C (Fd-3m, #227), (H(i) + Si(C)) complex, net spin 0 μB at charge +1 and 1 μB at charge 0, in a metastable form at charge +1 | DD-r2SCAN (remark: the pair isn't bound at some charges) | (0/1+) thermodynamic transition level above the valence band edge: 1.91 eV | (0/1+) thermodynamic transition level below the conduction band edge: 3.68 eV
gaseous GaMe2(SH), name: dimethyl(sulfanyl)gallium | binary-encounter-Bethe (BEB) theory on G0W0 levels//ωB97X-D3(BJ) (remark: not checked against measurements) | total electron-impact ionization cross section Q_ion(10 eV): 0.0592 Å² | total electron-impact ionization cross section Q_ion(12 eV): 0.870 Å² | total electron-impact ionization cross section Q_ion(15 eV): 2.46 Å² | total electron-impact ionization cross section Q_ion(20 eV): 5.82 Å² | total electron-impact ionization cross section Q_ion(30 eV): 10.2 Å² | total electron-impact ionization cross section Q_ion(50 eV): 13.4 Å²
HfZrO4 (Pc), F on O's site next to Si on Hf's site, polar orthorhombic phase, Hf and Zr in alternate (001) planes, charge 0, spin 1/2, on the O site with 2 Hf and 1 Zr at a mean 2.11 Å, about C1 symmetry, nucleus: Hf with 7 O at 2.03 to 2.26 Å, 3.39 Å from the atom with the most spin | hybrid DFT (HSE06) (remark: this charge is never the stable one; the isotropic part lacks core polarization) | smallest-magnitude principal value of the ¹⁷⁷Hf hyperfine tensor: 14.6 MHz | ¹⁷⁷Hf HFC principal value A_ii (second largest in magnitude): 14.9 MHz | ¹⁷⁷Hf principal hyperfine coupling constant (largest in magnitude): 17.9 MHz
zinc-blende InP, (N(P) + Mg(In)) complex, in its lowest form at each charge | hybrid DFT (HSE06) | change in defect formation energy at -1.5% volumetric strain under hydrostatic deformation, charge state -1, Fermi level at the VBM: -199 meV | change in defect formation energy at +1.5% volumetric strain under hydrostatic deformation, charge state -1, Fermi level at the VBM: 188 meV | formation energy relative to the unstrained crystal at -2% biaxial strain in the (001) plane, most stable orientation, defect charge -1, Fermi energy at the valence band edge: -330 meV | formation energy relative to the unstrained crystal at +2% biaxial strain in the (001) plane, most stable orientation, defect charge -1, Fermi energy at the valence band edge: 98 meV | change in defect formation energy at -1% strain under uniaxial stress along [110] for charge state -1, most favorable orientation, Fermi level at the VBM: -114 meV | change in defect formation energy at +1% strain under uniaxial stress along [110] for charge state -1, most favorable orientation, Fermi level at the VBM: 24 meV
SiO2(101) (α-cristobalite, 4.9 Cl/nm²), etch step (*O)3SiCl + HF(g) + H2O(g) → (*O)2SiClF + *OH + H2O(g) (HF breaking the Si-O back bond, with H2O as the proton's relay), 1.63 nm² cell | r2SCAN+rVV10 (remark: this method missed its lab check on barriers; a better way to the gas may need less) | maximum energy increase from any state to any later state along the reaction path, counting desorption: 1.37 eV
TS for the homogeneous vapor-phase exchange of ligands that converts SnH2(CH3)2 and AlH3 into SnH3(CH3) and AlH2(CH3), singlet path | ωB97X-D3(BJ) | Sn-C distance (breaking bond): 2.51 Å | Sn-C Mayer bond order (breaking bond): 0.45 | Al-H distance (breaking bond): 1.66 Å | Al-H Mayer bond order (breaking bond): 0.57 | bond-forming Sn···H distance: 2.02 Å | Mayer bond index for the forming Sn-H bond: 0.33
amorphous oxide of In and Ga in the atomic ratio 1:1, O atom (bonded to 2 In and 1 Ga; 3.40 Å from the defect) at interstitial H (charge +1; as a hydroxyl; nearest metals In at 2.7 Å, In at 2.7 Å, In at 2.8 Å, Ga at 3.0 Å and Ga at 3.4 Å) | HSE06 on r2SCAN geometries (remark: such values missed their lab check; a learned potential made the glass) | oxygen-17 quadrupolar coupling C_Q: 5.92 MHz
HfO2 (Pca21, #29), W(Hf) defect, charge 0, spin 1, about C1 symmetry, nucleus: Hf with 7 O at 2.03 to 2.25 Å, 3.48 Å from the atom with the most spin | PBEsol on HSE06 geometries (remark: the electron may be partly the host's own) | spin density integrated over the atom's Voronoi cell: 0.006 electrons
pristine (100) facet of Cu, ordered monolayer of the alkyne C12H5F17 (R-C≡CH → RCC* + ½ H2, R = 1H,1H,2H,2H-perfluorodecyl) | BEEF-vdW on rev-vdW-DF2 geometries (remark: not checked against measurements; a small difference, which magnifies errors) | ΔE_rxn per additional molecule for a coverage change from 2.25 to 2.63 nm⁻² (exothermic if negative): -2.1 eV | ΔE_rxn per additional molecule for a coverage change from 2.63 to 3.16 nm⁻² (exothermic if negative): -1.1 eV
amorphous oxide of Ga and Zn in the atomic ratio 2:1, Zn atom (neighbours O at 1.90, 1.94 and 1.99 Å; H at 1.73 Å; nearest metal Ga at 2.63 Å; 1.73 Å from the defect) at an O vacancy with one H 2.8 Å away (charge -1; as H on metal; the missing O was bonded to 2 Ga and 1 Zn; the metals nearest to the vacant site are Ga at 1.5 Å, Ga at 1.5 Å, Zn at 2.6 Å, Ga at 3.5 Å and Zn at 3.5 Å) | LAK ΔSCF on r2SCAN geometries (remark: not checked against measurements; a learned potential made the glass; metals trap two of the electrons; without the cell's charged background, about 0.2 eV higher per unit of positive charge) | XPS chemical shift ΔE_b of the Zn 2p level relative to its mean in the defect-free film: -0.46 eV
reaction NiCp(NO)* → Ni(cyclo[CCHCHCHCH])(NO)* + H* on Si-terminated NiSi2(111) precovered with 5.2 CH3 per nm², 1.15 nm² cell | optB88-vdW//rev-vdW-DF2 (remark: the same calculation in rev-vdW-DF2 missed its lab check on clean surfaces' barriers) | reaction barrier measured from the adsorbed reactant: 1.59 eV | transition-state energy referenced to the vapour-phase reactant: 0.37 eV
an O vacancy with added 2 H near the interface of amorphous Al2O3 on β-Ga2O3(-201), 3.3 Å into the β-Ga2O3 from interface 1 | hybrid DFT (HSE06) (remark: one site in one model; includes a wider rearrangement of the stack; its depth differs with its charge; this method missed its lab check) | ε(+2/0) above the β-Ga2O3 valence band maximum: 4.02 eV
ScAl (Pm-3m, #221), Os dissolved, rich limits set by the pure elements or spontaneous vacancies, ignoring other compounds | optB86b-vdW on r2SCAN geometries (remark: the same calculation in r2SCAN missed its lab check; this route is in doubt) | equilibrium E_a for Sc-vacancy-assisted diffusion from the ground-state site, Sc-rich: 4.88 eV | Q (V_Sc mechanism, equilibrium, Al-rich, from the most stable site): 2.03 eV
hydroxylated monoclinic ZrO2(-111) with 4.5 bridging OH per nm², ordered monolayer of the aminosilane C10H17NSi (O-H* + R-SiMe2(NMe2) → O-SiMe2R* + HNMe2, R = phenyl), 2.25 molecules per nm², 1 per cell | BEEF-vdW on rev-vdW-DF2 geometries (remark: this kind of calculation missed its lab check; such changes were mostly too negative) | work function shift ΔΦ on coating (vacuum-level step, excluding band bending): -0.45 eV
ZrSiO4 (I41/amd, #141), V(Zr) defect, net spin 1 μB at charge -3 and 0 μB at charge -4 | DFT (r2SCAN) (remark: one charge is never the lowest (negative U); the carrier changes its orbital on the way; from an extrapolated curve; such barriers missed their lab check, and real ones can be far lower) | height of the crossing point above the initial-state minimum in the configuration coordinate diagram, hole capture at q = -4: 0.24 eV
(000-1)-oriented 4H-SiC in which every outermost carbon atom carries one hydrogen atom, etch step (*Si)3CH + HF(g) + HF(g) → (*Si)3CF + HF(g) + H2(g) (HF replacing H, with a second HF as the proton's relay), 0.98 nm² cell | r2SCAN+rVV10 (remark: on the hexagonally stacked one of this polytype's two terraces) | Δμ per cell along the outward normal (final minus initial surface, any gaseous product removed): -0.23 e Å
amorphous 1:2:1 indium-gallium-zinc oxide, Ga atom (neighbours O at 1.85, 1.89, 1.92, 2.03 and 2.30 Å; nearest metal Ga at 2.92 Å), defect-free, quenched sample 8 | DFT (r2SCAN) (remark: not checked against measurements; a learned potential made the glass) | initial-state contribution to the Ga 1s binding energy shift from the average over Ga atoms in the defect-free film: 0.35 eV
single chromium adatom at an A-type step, with its square microfacet, on Rh(111) | transition-state theory on PBEsol (remark: the same calculation in r2SCAN+rVV10 missed its lab check on barriers) | hopping rate per path for step descent at 25 °C: 1100 s⁻¹ | hopping rate per path for step descent at 100 °C: 89000 s⁻¹ | hopping rate per path for step descent at 250 °C: 1.3e+07 s⁻¹ | hopping rate per path for step descent at 400 °C: 2.2e+08 s⁻¹
amorphous In-Ga-Zn oxide (In:Ga:Zn = 1:4:1), O atom (bonded to 1 In and 2 Ga; 2.82 Å from the defect) at an O vacancy holding one H (charge -1; as H on metal; the missing O was bonded to 3 Ga; nearest metals Ga at 1.5 Å, Ga at 2.1 Å, Ga at 2.4 Å, Ga at 3.7 Å and Ga at 3.8 Å) | DFT (r2SCAN) (remark: not checked against measurements; a learned potential made the glass; metals trap two of the electrons, and in HSE06 such forms are almost never as stable as charge +1; without the cell's charged background, about 0.2 eV higher per unit of positive charge; with the core hole its sign may differ) | initial-state contribution to the O 1s binding energy shift from the average over O atoms in the defect-free film: -0.62 eV | O 1s BE shift (initial state only, same atom, defective minus pristine): -0.32 eV
amorphous 3:2:1 indium-gallium-zinc oxide, O atom (bonded to 3 In and 1 Zn; 3.35 Å from the defect) at an O vacancy (charge 0; the missing O was bonded to 1 In, 1 Ga and 2 Zn; nearest metals Ga at 1.7 Å, Zn at 2.0 Å, In at 2.4 Å, Zn at 2.5 Å and Ga at 3.2 Å) | HSE06 on r2SCAN geometries (remark: such values missed their lab check; a learned potential made the glass) | oxygen-17 quadrupolar coupling C_Q: -2.51 MHz
Ag/Pt(100) (single adatom) | transition-state theory on PBEsol with r2SCAN+rVV10's prefactor (remark: the same calculation in r2SCAN+rVV10 missed its lab check on barriers; the prefactor is assumed, and may be tenfold off) | exchange rate per path with a surface atom at 25 °C: 2e-05 s⁻¹ | exchange rate per path with a surface atom at 100 °C: 0.054 s⁻¹ | exchange rate per path with a surface atom at 250 °C: 450 s⁻¹ | exchange rate per path with a surface atom at 400 °C: 66000 s⁻¹
amorphous oxide of In and Ga in the atomic ratio 1:5, O atom (bonded to 3 Ga at 1.85 to 1.89 Å) (the lower in coupling of 2 such), defect-free, quenched sample 4 | r2SCAN with semicore states (remark: such values missed their lab check; a learned potential made the glass) | oxygen-17 quadrupolar coupling C_Q: 5.33 MHz
Ba,W-codoped polar orthorhombic HfO2 (Pca2₁) with 6.25% Ba and 6.25% W on the cation sites, stress-free, one quasi-random Hf28Ba2W2O64 cell, uniform polarization reversal with oxygen crossing the cation planes, through Pbcm | DFT (LDA) (remark: not checked against measurements) | ferroelectric switching energy barrier: 127.6 meV per formula unit | energy offset of the reversed-polarization state from the starting state, without dopant migration: 1.6 meV per formula unit | spontaneous polarisation along c, taken as half the switched charge: 70.2 μC cm⁻²
free-standing (100) slab of polar orthorhombic (Pca21) HfO2 with 6 cation layers, polar axis c, 1×2 cell, bare, doped with 1 Y for Hf and 1 interstitial H per 51 Å² cell, dopants in the second cation layer | LDA on r2SCAN+rVV10 geometries (remark: not checked against measurements; includes a move of the H to the surface) | solution energy, taking up bixbyite Y2O3 and H2O and giving off monoclinic HfO2: -1.051 eV per Y | ΔE_vac(doped) − ΔE_vac(undoped) with ΔE_vac taken as dopant-side face minus far face: -1.51 eV